According to r²SCAN-D4//ωB97X-D3(BJ), the gas-phase ion-pair formation e⁻ + InMe2(dmae) → InMe(dmae)⁺ + CH3⁻ + e⁻ (dmae: 2-dimethylaminoethoxo) (remark: not checked against measurements) has a thermochemical threshold at 0 K of 8.14 eV.

At the DFT-r2SCAN level, YAl2Si2 (space group P-3m1) (r2SCAN structure) shows a resistivity–mean free path product for transport along a, constant-λ approximation of 12.5 ×10⁻¹⁶ Ω m², a (ρ₀λ)_c, constant mean free path of 103 ×10⁻¹⁶ Ω m² and a ρ<sub>0λ</sub> from the directionally averaged conductivity in the constant-mean-free-path approximation of 17.6 ×10⁻¹⁶ Ω m².

At the LAK on r²SCAN geometries level, a Zn atom (bonded to 5 O at 1.98 to 2.24 Å) in amorphous In-Zn oxide (In:Zn = 5:1) (defect-free, quenched sample 1) (remark: such values missed their lab check; a learned potential made the glass) shows a ⁶⁷Zn quadrupolar coupling constant C_Q of -18.9 MHz.

At the DFT-r2SCAN level, an O atom (bonded to 3 In and 1 Ga; 2.66 Å from the defect) at an O vacancy (charge 0; the missing O was bonded to 3 In; nearest metals In at 1.7 Å, In at 1.8 Å, In at 2.2 Å, In at 3.2 Å and Ga at 3.6 Å) in amorphous oxide with a metal composition of In:Ga:Zn = 3:1:1 (remark: such values missed their lab check; a learned potential made the glass) shows a ¹⁷O QCC (C_Q) of 2.58 MHz and an EFG asymmetry parameter η of 0.48.

At the r²SCAN+rVV10 level, beryllium- and tin-codoped wurtzite AlN, with 4.17% and 4.17% of cation sites occupied, respectively (zero external stress, random alloy modelled by one Al<sub>44</sub>Be<sub>2</sub>Sn<sub>2</sub>N<sub>48</sub> SQS) shows a density ρ of 3.505 g/cc, an effective IR-active phonon frequency for E ⊥ c of 657 1/cm and an effective polar-mode frequency along the c-axis of 608 1/cm.

At the optB88-vdW//r²SCAN+rVV10 level, the reaction MoCl5 → MoCl4* + Cl* at a full inhibitor layer of 2,2,6,6-tetramethyl-3,5-heptanedione (enol) (bound by Hthd → C11H19O2* + ½ H2; 1.3 per nm²), less one molecule per cell, on clean Mo(110) (A = 1.54 nm² per cell) (remark: not checked against measurements; its electronic state is in doubt) shows a ΔE, separated reactants → adsorbed products of -7.17 eV.

According to LDA on r²SCAN+rVV10 geometries, free-standing rs-MgO(110) (bulk space group Fm-3m, thickness of 10 cation layers) (ε<sub>∥</sub> = +2% (biaxial), no surface passivation) (remark: not checked against measurements) has a surface energy (mean of both faces, relative to the equally strained crystal) of 2.48 J/m², an energy relative to the bulk rock salt (Fm-3m) phase without strain of 427.6 meV per cation, an energy of the equally strained crystal that it was cut from relative to the bulk rock salt (Fm-3m) phase without strain of 28.6 meV per cation and a magnitude of the vacuum-level step across the film of 0.00 eV.

According to HSE06 on r²SCAN geometries, a Ga atom (bonded to 4 O; 3.43 Å from the defect) at an O vacancy holding one H (charge +1; as H on metal; the missing O was bonded to 1 In, 1 Ga and 2 Zn; nearest metals Ga at 1.7 Å, Zn at 2.1 Å, Zn at 2.3 Å, In at 2.8 Å and Ga at 3.5 Å) in amorphous In-Ga-Zn oxide (In:Ga:Zn = 1:3:2) (remark: such values missed their lab check; a learned potential made the glass) has a quadrupole interaction constant C_Q of the ⁷¹Ga nucleus of 18.7 MHz.